First-principles data

| crystal | symmetry | method | volume [Å³ per atom] |
|---|---|---|---|
| Ba5Ga4Se10 | Cmme | r2SCAN meta-GGA | 29.0 |
| triclinic SrZnNiP2O8 | P-1, #2 | r²SCAN+U | 11.8 |
| tetragonal Ir2CaGe2 | I4/mmm, #139 | r2SCAN meta-GGA | 17.9 |
| V4GaAlN2 | P-6m2 | r2SCAN meta-GGA | 11.6 |